First-principles data

clean (111) surface of copper in comparison with amorphous SiO2 bearing 4.1 OH per square nanometer, initial uptake of (cyclopentadienyl)tris(dimethylamido)hafnium after the inhibitor 1,3-dimethylimidazol-2-ylidene (100 Pa; a full layer wherever it stays), precursor pressure of 10 Pa | transition-state theory on rev-vdW-DF2//r2SCAN+rVV10 (no better than guessing on published processes) (remark: this method missed its lab check on sticking probabilities; first steps on ideal surfaces, not a film's selectivity; one patch of a glass that a learned potential made; the slab has a lower form; this approach missed its lab check on selectivity; uptake on Cu(111) is rough; uptake on SiO2 may be too high) | log10 of the ratio of the uptake rate on Cu(111) to that on SiO2 at 150 °C: -21.0 | log10 of the ratio of the uptake rate on Cu(111) to that on SiO2 at 250 °C: -18.2 | log10 of the ratio of the uptake rate on Cu(111) to that on SiO2 at 350 °C: -16.3